r2SCAN gives interstitial W in HfZrO4 (P-1) (an ordered alloy) (remark: this charge state isn't settled) a distance from the W atom to its nearest neighbour, O (charge +4) of 1.97 Å. r2SCAN gives a W atom occupying a Si lattice site in sinoite (disilicon dinitride oxide) (remark: this charge state isn't settled) a distance from the W atom to its nearest neighbour, O (charge -2) of 1.75 Å, a displacement of the W atom from the lattice site (charge -2) of 0.77 Å, a distance from the W atom to its nearest neighbour, O (charge -3) of 1.95 Å and a displacement of the W atom from the lattice site (charge -3) of 0.74 Å.